{"compound": "tetragonal HgNa2GeO4", "space_group": "I-4", "method": "r2SCAN meta-GGA", "electronic permittivity": 3.50, "lowest optical vibration at Γ [cm⁻¹]": 76, "highest vibration at Γ, with the longitudinal shift [cm⁻¹]": 747, "mean frequency of the polar vibrations [cm⁻¹]": 125}
{"compound": "tetragonal CdF2", "space_group": "P42/mnm", "method": "r2SCAN0", "electronic permittivity": 2.23, "lowest optical vibration at Γ [cm⁻¹]": 30, "highest vibration at Γ, with the longitudinal shift [cm⁻¹]": 477, "expt.": "CdF2 (fluorite, Fm-3m): electronic permittivity = 2.4"}
{"compound": "sphalerite (ZnS)", "method": "HSEsol", "electronic permittivity": 5.25, "lowest optical vibration at Γ [cm⁻¹]": 284, "highest vibration at Γ, with the longitudinal shift [cm⁻¹]": 354, "expt.": "electronic permittivity = 5.14 (zincblende)"}
{"compound": "orthorhombic Au2BaSiSe4", "space_group": "C2221", "method": "r2SCAN meta-GGA", "electronic permittivity": 7.03}
{"compound": "stannite Cu2ZnSiTe4", "space_group": "I-42m", "method": "r2SCAN meta-GGA", "electronic permittivity": 11.11}
{"compound": "monoclinic Rb2SbB3O8", "space_group": "P21/c", "method": "r2SCANh", "electronic permittivity": 2.66, "lowest optical vibration at Γ [cm⁻¹]": 35, "highest vibration at Γ, with the longitudinal shift [cm⁻¹]": 1409}
{"compound": "Cu2Ga2Te3S", "space_group": "C2", "method": "HSEsol", "electronic permittivity": 8.95, "lowest optical vibration at Γ [cm⁻¹]": 63, "highest vibration at Γ, with the longitudinal shift [cm⁻¹]": 344}
{"compound": "monoclinic HgTeO4", "space_group": "P2/c", "method": "HSE06 hybrid DFT", "electronic permittivity": 3.67, "lowest optical vibration at Γ [cm⁻¹]": 49, "highest vibration at Γ, with the longitudinal shift [cm⁻¹]": 836}
{"compound": "AgMg2GaS4", "space_group": "I-42m", "method": "r2SCANh", "electronic permittivity": 4.58, "lowest optical vibration at Γ [cm⁻¹]": 62, "highest vibration at Γ, with the longitudinal shift [cm⁻¹]": 416}
{"compound": "rhombohedral Lu4Ba3O9", "space_group": "R3", "method": "r2SCAN meta-GGA", "electronic permittivity": 4.00, "lowest optical vibration at Γ [cm⁻¹]": 32, "highest vibration at Γ, with the longitudinal shift [cm⁻¹]": 673}
{"compound": "orthorhombic RhCa2BaO5", "space_group": "Immm", "method": "PBEsol+U, on the structure from r2SCAN", "electronic permittivity": 15.33}
{"compound": "triclinic Fe3Li5As2O10", "space_group": "P1", "method": "HSE06, on the structure from r2SCAN+U", "electronic permittivity": 3.84}
{"compound": "tetragonal ZnBeSi2P4", "space_group": "I-4", "method": "r2SCANh", "electronic permittivity": 8.67, "lowest optical vibration at Γ [cm⁻¹]": 143, "highest vibration at Γ, with the longitudinal shift [cm⁻¹]": 582}
{"compound": "AgAlGeO4", "space_group": "R3c", "method": "r2SCAN meta-GGA", "electronic permittivity": 2.39, "lowest optical vibration at Γ [cm⁻¹]": 32, "highest vibration at Γ, with the longitudinal shift [cm⁻¹]": 1005, "mean frequency of the polar vibrations [cm⁻¹]": 190}
{"compound": "ilmenite TiCdO3", "method": "r2SCANh", "electronic permittivity": 4.86, "lowest optical vibration at Γ [cm⁻¹]": 116, "highest vibration at Γ, with the longitudinal shift [cm⁻¹]": 762}
{"compound": "orthorhombic BaSbO2Cl", "space_group": "Cmcm", "method": "r2SCANh", "electronic permittivity": 3.65, "lowest optical vibration at Γ [cm⁻¹]": 86, "highest vibration at Γ, with the longitudinal shift [cm⁻¹]": 637}